Calculated properties

Q: What does HSE give for orthorhombic InAg$_2$Bi (space group No. 59)?
A: The DOS near E$_F$ (about ±0.2 eV) is 0.336 states/eV per atom.

Q: What does DFT-LDA give for orthorhombic MnCoPtNi (space group No. 47) (ε$_{biax}$ = +0.75% in the (001) plane)?
A: The DOS near E$_F$ (about ±0.2 eV) is 1.438 states/eV per atom, the ⟨v$_F$⟩ is 2.378 10⁵ m/s, the spin polarisation of the electronic states near the Fermi level is -9.39 % and the maximum spin magnetic moment on a single atom is 3.233 μB.

Task: estimate the DFT-LDA result for monoclinic VWGe$_4$ (space group No. 12).
Answer: DOS near E$_F$ (about ±0.2 eV) 0.386 states/eV per atom

Q: What does r²SCAN give for cubic CoGa (space group No. 198)?
A: The DOS near E$_F$ (about ±0.2 eV) is 0.776 states/eV per atom, the spin polarisation of the electronic states near the Fermi level is -56.33 % and the maximum spin magnetic moment on a single atom is 1.127 μB.

Q: What does BLYP give for monoclinic ZrTaVSi$_6$ (space group No. 3)?
A: The DOS near E$_F$ (about ±0.2 eV) is 0.297 states/eV per atom.

Task: estimate the r²SCAN result for rhombohedral MgCrBr$_6$ (space group No. 148).
Answer: DOS near E$_F$ (about ±0.2 eV) 0.604 states/eV per atom, spin polarisation of the electronic states near the Fermi level 84.75 %, G$_{Hill}$ 16.21 GPa, polycrystalline Young's modulus (Hill) 41.49 GPa, elastic tensor component C$_{11}$ 52.66 GPa and elastic tensor component C$_{12}$ 17.36 GPa

Q: What does LAK give for cubic Sr$_3$InO (space group No. 221)?
A: The DOS near E$_F$ (about ±0.2 eV) is 0.776 states/eV per atom.

Task: estimate the WC result for tetragonal MoRuAl (space group No. 107).
Answer: DOS near E$_F$ (about ±0.2 eV) 0.524 states/eV per atom, ⟨v$_F$⟩ 4.321 10⁵ m/s, free-carrier plasma energy averaged over all directions 4.551 eV, in-plane Drude plasma frequency 4.668 eV, c-axis Drude plasma frequency 4.306 eV and direction-averaged ρλ 11.89 10⁻¹⁶ Ω m²

Task: estimate the BLYP result for VTa4 (space group R-3m).
Answer: DOS near E$_F$ (about ±0.2 eV) 1.468 states/eV per atom

Task: estimate the GGA-PBEsol result for PtCoO2 (space group R-3m) (+1.5% shear strain between [0001] and [11-20]).
Answer: DOS near E$_F$ (about ±0.2 eV) 0.177 states/eV per atom, ⟨v$_F$⟩ 6.257 10⁵ m/s, free-carrier plasma energy averaged over all directions 4.585 eV, direction-averaged ρλ 21.46 10⁻¹⁶ Ω m², E$_{strained}$ − E$_{unstrained}$ 0.600 meV/atom and shear stress τ 1.268 GPa

Q: What does r²SCAN give for CdO (space group Pm-3m)?
A: The DOS near E$_F$ (about ±0.2 eV) is 0.284 states/eV per atom, the ⟨v$_F$⟩ is 1.457 10⁵ m/s and the energy relative to wurtzite is 338.6 meV/atom.

Task: estimate the r2SCAN+SOC result for tetragonal Sc$_2$Rh$_4$Cu$_2$B (space group No. 139).
Answer: DOS near E$_F$ (about ±0.2 eV) 0.257 states/eV per atom

Task: estimate the HSE06+D3(BJ) result for Zr3Ti3Te4 (space group Amm2) (-1% uniaxial strain along [100]) (remark: doubtful).
Answer: DOS near E$_F$ (about ±0.2 eV) 0.304 states/eV per atom

Q: What does BLYP give for tetragonal BaAgGa$_3$ (space group No. 107)?
A: The DOS near E$_F$ (about ±0.2 eV) is 0.476 states/eV per atom.

Task: estimate the TASK result for cubic VFeCoIn (space group No. 216) (remark: not the ground state; doubtful).
Answer: DOS near E$_F$ (about ±0.2 eV) 0.881 states/eV per atom, ⟨v$_F$⟩ 2.564 10⁵ m/s, spin polarisation of the electronic states near the Fermi level -40.31 % and maximum spin magnetic moment on a single atom 2.708 μB

Q: What does r²SCAN give for tetragonal LaIrAsO (space group No. 129)?
A: The DOS near E$_F$ (about ±0.2 eV) is 0.286 states/eV per atom.

Task: estimate the GGA-PBEsol result for orthorhombic TiMoNi (space group No. 69).
Answer: DOS near E$_F$ (about ±0.2 eV) 1.059 states/eV per atom, G$_{Hill}$ 74.37 GPa, polycrystalline Young's modulus (Hill) 199.8 GPa, free-carrier plasma energy averaged over all directions 3.673 eV, direction-averaged ρλ 10.43 10⁻¹⁶ Ω m² and Poisson's ratio (Voigt–Reuss–Hill average) 0.343

Q: What does r2SCAN+rVV10 give for cubic Rh$_2$CuGa (space group No. 225) (in the unit cell of Rh$_2$CuSn)?
A: The DOS near E$_F$ (about ±0.2 eV) is 1.013 states/eV per atom, the ⟨v$_F$⟩ is 3.507 10⁵ m/s, the free-carrier plasma energy averaged over all directions is 5.778 eV and the direction-averaged ρλ is 7.860 10⁻¹⁶ Ω m².

Task: estimate the optB88-vdW+SOC result for cubic MoV (space group No. 221).
Answer: DOS near E$_F$ (about ±0.2 eV) 0.664 states/eV per atom

Task: estimate the AM05 result for orthorhombic Y$_2$Co$_2$Cu (space group No. 71) (in the unit cell of Y$_2$Ir$_2$Cu).
Answer: DOS near E$_F$ (about ±0.2 eV) 0.926 states/eV per atom, spin polarisation of the electronic states near the Fermi level -22.87 % and maximum spin magnetic moment on a single atom 0.276 μB

Q: What does HSE12s+SOC give for tetragonal Mo$_2$Ru$_3$Al (space group No. 123)?
A: The DOS near E$_F$ (about ±0.2 eV) is 0.708 states/eV per atom.

Task: estimate the r²SCAN result for rhombohedral Hf$_3$NbN$_3$ (space group No. 160).
Answer: DOS near E$_F$ (about ±0.2 eV) 0.375 states/eV per atom

Task: estimate the TM result for cubic Pt$_7$Pd (space group No. 225) (remark: doubtful).
Answer: DOS near E$_F$ (about ±0.2 eV) 1.834 states/eV per atom

Task: estimate the r²SCAN result for tetragonal Y$_2$BiO$_2$ (space group No. 139) (ε$_{biax}$ = +2.4% in the (100) plane).
Answer: DOS near E$_F$ (about ±0.2 eV) 0.121 states/eV per atom and mean biaxial stress (tension positive) 2.538 GPa